Crystal  Symmetry  Case  Theory  Remark  Surface energy per unit area [J/m^2]  experiment
HfTi3N4  C2/m  (010) surface, 4.6 Å film  MACE-MPA-0 (machine-learned potential)  -  2.77  -
WGe2  #139  (100)-oriented surface, 5.0 Å thick  PET-OMAD-S (machine-learned potential)  -  1.89  -
ordered Ba0.5Sr0.5Cl2  #123  (101)-oriented surface, 12.3 Å thick  DFT (PBE)  doubtful: it includes the strain energy of another functional's geometry  0.12  -
B2 CoAl  -  (110)-oriented surface, 4.0 Å thick  DFT (PBEsol)  doubtful: it includes the strain energy of another functional's geometry  2.74  -
RhPt  #123  (101)-oriented surface, 15.8 Å thick  r²SCAN+SOC  doubtful: it includes the strain energy of another functional's geometry  1.99  -
Al2NP  #156  (11-20)-oriented surface, 5.2 Å thick  SCAN  doubtful: it includes the strain energy of another functional's geometry  0.83  -
AlSb  F-43m  (110) surface, 8.7 Å film  DFT-LDA  doubtful: it includes the strain energy of another functional's geometry  0.70  -
AgCoO2  #166  (11-20)-oriented surface, 7.1 Å thick  r2SCAN meta-GGA  doubtful: it includes the strain energy of another functional's geometry  1.69  -
PtCoOSe  #160  (11-20)-oriented surface, 7.7 Å thick  DFT (PBE)  doubtful: it includes the strain energy of another functional's geometry  0.43  -
ordered Sc0.5In0.5N  #123  (110)-oriented surface, 9.1 Å thick  DFT-LDA  doubtful: it includes the strain energy of another functional's geometry  1.25  -
tetragonal SiS2  -  (110)-oriented surface, 7.6 Å thick  MS2  doubtful: it includes the strain energy of another functional's geometry  0.70  -
NaCl-type SnAs  -  (110)-oriented surface, 8.1 Å thick  DFT (PBEsol)  -  0.58  -
RuPt4  #139  (110)-oriented surface, 3.9 Å thick  DFT (PBE)  -  2.04  -
Fe2Ni3  #12  (100)-oriented surface, 10.6 Å thick  EAM (force field)  -  1.74  -
Nb2CN  #44  (100)-oriented surface, 6.0 Å thick  DFT (PBE)  -  2.64  -
InAlN2  P3m1  (11-20) surface, 8.3 Å film  PET-MAD-S 1.6+D3(BJ) (machine-learned potential)  -  1.76  -
MgIn2  #12  (010)-oriented surface, 10.8 Å thick  DFT-LDA  doubtful: it includes the strain energy of another functional's geometry  0.73  -
NiCu2Al  #216  (110)-oriented surface, 10.1 Å thick  DFT (PBEsol)  -  1.84  -
IrMoO5  #38  (010)-oriented surface, 9.8 Å thick  revPBE  doubtful: it includes the strain energy of another functional's geometry  0.54  -
MoSi2-type Au2Al  I4/mmm  (001) surface, 17.4 Å film  EAM (force field)  -  1.40  -
LaSO  #64  (110)-oriented surface, 5.4 Å thick  BLYP+D3(BJ)  doubtful: it includes the strain energy of another functional's geometry  1.47  -
α-cristobalite-like CO2  -  (100)-oriented surface, 6.0 Å thick  DFT-LDA  doubtful: it includes the strain energy of another functional's geometry  0.50  -
Hf2GeSi3  C2  (100) surface, 8.8 Å film  DFT (PBEsol)  -  1.89  -
TiNiSi  #129  (100)-oriented surface, 7.2 Å thick  DFT-LDA  doubtful: it includes the strain energy of another functional's geometry  2.95  -
Ge3C  #156  (11-20)-oriented surface, 7.3 Å thick  optB88-vdW  doubtful: it includes the strain energy of another functional's geometry  0.48  -
Al3B2P5  #44  (100)-oriented surface, 3.6 Å thick  DFT (PBE)  -  0.65  -
Cu2SeBr  R3m  (11-20) surface, 3.9 Å film  PBE+D3  -  0.47  -
SiO2  #9  (010)-oriented surface, 4.4 Å thick  Tersoff (force field)  -  2.11  SiO2 (amorphous): mean surface energy 0.259 J/m² (296 K, heat of solution)
BaHfO2  #160  (11-20)-oriented surface, 3.7 Å thick  DFT (PBE)  -  0.12  -
CuAl3  C2/m  (010) surface, 7.0 Å film  DFT (PBEsol)  -  1.16  -
B2 HfRu  Pm-3m  (110) surface, 11.3 Å film  DFT-LDA  doubtful: it includes the strain energy of another functional's geometry  2.66  -
Hg3SeTe2  #156  (11-20)-oriented surface, 6.8 Å thick  DFT-LDA  doubtful: it includes the strain energy of another functional's geometry  0.37  -